Calculated properties

Task: estimate the SevenNet-0 (machine-learned potential) result for hexagonal La2O2S (#164) (under biaxial strain of +1.2% in the (10-10) plane).
Answer: energy relative to the unstrained cell 2.526 meV/atom and mean in-plane stress, positive in tension 1.669 GPa

Task: estimate the r2SCAN+SOC result for ordered SnS0.5Se0.5 (#25) (under biaxial strain of +1% in the (001) plane).
Answer: energy relative to the unstrained cell 1.530 meV/atom and mean in-plane stress, positive in tension 0.947 GPa

Q: What does rev-vdW-DF2 give for ordered WSe0.5Te1.5 (#156) (under biaxial strain of -1.6% in the (0001) plane) (remark: doubtful)?
A: The energy relative to the unstrained cell is 7.305 meV/atom.

Task: estimate the WC result for Cu2CN2 (I4/mmm) (-1.5% biaxial strain in the (100) plane).
Answer: energy relative to the unstrained cell 3.229 meV/atom and mean in-plane stress, positive in tension -2.647 GPa

Q: What does PET-OMat-S (machine-learned potential) give for Al2Mo3Nb3 (#155) (under biaxial strain of +2% in the (0001) plane, other dimensions fixed)?
A: The energy relative to the unstrained cell is 15.23 meV/atom and the mean in-plane stress, positive in tension is 7.091 GPa.

Q: What does DFT-r2SCAN give for Pb3Se2Te (#164) (under biaxial strain of +1.5% in the (0001) plane)?
A: The energy relative to the unstrained cell is 2.964 meV/atom and the mean in-plane stress, positive in tension is 1.032 GPa.

Task: estimate the PBE+D3(BJ) result for Cd7HgS6Te2 (#156) (under biaxial strain of +1% in the (0001) plane).
Answer: energy relative to the unstrained cell 1.441 meV/atom and mean in-plane stress, positive in tension 0.855 GPa

Q: What does PET-OMat-S (machine-learned potential) give for NiFeB2 (#38) (+1.2% strain applied along the [010] axis)?
A: The energy relative to the unstrained cell is 0.946 meV/atom and the uniaxial stress, positive in tension is 3.096 GPa.

Task: estimate the MACE-MPA-0 (machine-learned potential) result for Zr2MgO5 (#63) (under biaxial strain of +1.5% in the (001) plane, other dimensions fixed).
Answer: energy relative to the unstrained cell 6.422 meV/atom and mean in-plane stress, positive in tension 4.719 GPa

Task: estimate the DFT-PBEsol result for SnTiBa2O6 (#123) (under biaxial strain of -2.4% in the (100) plane, other dimensions fixed).
Answer: energy relative to the unstrained cell 21.72 meV/atom and mean in-plane stress, positive in tension -11.19 GPa

Task: estimate the DFT-PBE result for GaP (R-3m) (-0.75% biaxial strain in the (0001) plane).
Answer: energy relative to the unstrained cell 1.245 meV/atom and mean in-plane stress, positive in tension -1.292 GPa

Task: estimate the DFT-PBE result for AlSc6YN8 (#12) (uniaxially strained by +1.6% along [001], zero transverse strain).
Answer: energy relative to the unstrained cell 3.048 meV/atom and uniaxial stress, positive in tension 5.340 GPa

Task: estimate the DFT-PBEsol result for Pb5S3Te2 (R-3m) (-0.8% biaxial strain in the (0001) plane).
Answer: energy relative to the unstrained cell 0.888 meV/atom and mean in-plane stress, positive in tension -0.601 GPa

Q: What does DFT-PBE give for PbBaOS (#160) (+2% strain applied along the [0001] axis)?
A: The energy relative to the unstrained cell is 1.569 meV/atom and the uniaxial stress, positive in tension is 1.082 GPa.

Task: estimate the Tersoff (force field) result for zinc-blende Si0.5Ge0.5 (under biaxial strain of -0.8% in the (110) plane).
Answer: energy relative to the unstrained cell 1.652 meV/atom and mean in-plane stress, positive in tension -1.575 GPa

Q: What does MACE-MPA-0 (machine-learned potential) give for AlInAsSb (#156) (-3% strain applied along the [11-20] axis)?
A: The energy relative to the unstrained cell is 4.287 meV/atom and the uniaxial stress, positive in tension is -1.548 GPa.

Task: estimate the DFT-PBE result for Al2Ga2GeO8 (#12) (+2.4% strain applied along the [001] axis).
Answer: energy relative to the unstrained cell 4.008 meV/atom and uniaxial stress, positive in tension 5.053 GPa

Q: What does DFT-PBE give for KSrHfBiO6 (F-43m) (+0.75% biaxial strain in the (111) plane)?
A: The energy relative to the unstrained cell is 1.096 meV/atom and the mean in-plane stress, positive in tension is 1.829 GPa.

Q: What does PET-OMAD-S (machine-learned potential) give for PbSc2B2O7 (R32) (+2% uniaxial strain along [0001], other dimensions held)?
A: The energy relative to the unstrained cell is 2.099 meV/atom and the uniaxial stress, positive in tension is 2.006 GPa.

Q: What does DFT-PBE give for SnCuAg2 (#6) (+2.4% strain applied along the [010] axis) (remark: doubtful)?
A: The energy relative to the unstrained cell is 1.592 meV/atom.

Q: What does PET-OMat-S+D3(BJ) (machine-learned potential) give for MoWS3Te (#156) (strained +0.75% in shear between [1-100] and [0001])?
A: The energy relative to the unstrained cell is 0.059 meV/atom and the shear stress is 0.125 GPa.

Task: estimate the WC result for GaAlP2 (P-4m2) (+3% uniaxial strain along [100]).
Answer: energy relative to the unstrained cell 7.142 meV/atom and uniaxial stress, positive in tension 3.691 GPa

Q: What does DFT-PBEsol give for Ga3In2AsN4 (#1) (+0.8% strain applied along the [001] axis)?
A: The energy relative to the unstrained cell is 0.515 meV/atom and the uniaxial stress, positive in tension is 1.393 GPa.

Task: estimate the MACE-MPA-0 (machine-learned potential) result for Mo5B2Si (#140) (under biaxial strain of +2.4% in the (001) plane).
Answer: energy relative to the unstrained cell 20.79 meV/atom and mean in-plane stress, positive in tension 10.41 GPa

Task: estimate the MEAM (force field) result for Ni6Co3FeMn2 (#25) (under biaxial strain of -0.8% in the (001) plane).
Answer: energy relative to the unstrained cell 1.130 meV/atom and mean in-plane stress, positive in tension -2.031 GPa

Task: estimate the PET-MAD-S 1.6 (machine-learned potential) result for Cd2MgS3 (#186) (under biaxial strain of -1% in the (10-10) plane).
Answer: energy relative to the unstrained cell 1.097 meV/atom and mean in-plane stress, positive in tension -0.739 GPa

Q: What does DFT-PBEsol give for galena (PbS) (#225) (-0.75% strain applied along the [001] axis)?
A: The energy relative to the unstrained cell is 0.683 meV/atom and the uniaxial stress, positive in tension is -1.150 GPa.

Task: estimate the DFT-PBEsol result for Nb3Ir (Pm-3n) (-2.4% biaxial strain in the (001) plane).
Answer: energy relative to the unstrained cell 33.88 meV/atom and mean in-plane stress, positive in tension -13.51 GPa

Task: estimate the EAM (force field) result for Al6CuNi5 (#65) (strained +3.6% in shear between [001] and [100]).
Answer: energy relative to the unstrained cell 3.442 meV/atom and shear stress 2.293 GPa

Q: What does MACE-MPA-0 (machine-learned potential) give for TiRuO3 (R3c) (-1% uniaxial strain along [0001])?
A: The energy relative to the unstrained cell is 0.412 meV/atom and the uniaxial stress, positive in tension is -1.306 GPa.

Q: What does EAM (force field) give for AgAu7 (#47) (+1.5% strain applied along the [001] axis)?
A: The energy relative to the unstrained cell is 0.534 meV/atom and the uniaxial stress, positive in tension is 0.688 GPa.

Q: What does DFT-PBE give for Al10WTa (#149) (+2.4% strain applied along the [11-20] axis)?
A: The energy relative to the unstrained cell is 5.146 meV/atom and the uniaxial stress, positive in tension is 4.288 GPa.